First-principles data

short-circuited Ti(0001)/wurtzite Al₀.₈₆B₀.₁₄N(0001)/Ti(0001) capacitor, 8 cation planes thick, ordered alloy with zigzag chains of the rarer cation, hcp Ti strained to fit the film, single domain, at the interface that the polarization points toward / r²SCAN+rVV10 (remark: not checked against measurements; an electrode reconstructed; an interface reacted; the film reconstructed here) / N(film)–Ti(electrode) contacts per unit interface area 21.5 per nm² / shortest N(film)–Ti(electrode) distance 2.02 Å / average N(film)–Ti(electrode) bond length 2.09 Å / B(film)–Ti(electrode) contacts per unit interface area 3.6 per nm² / shortest B(film)–Ti(electrode) distance 2.29 Å / average B(film)–Ti(electrode) bond length 2.33 Å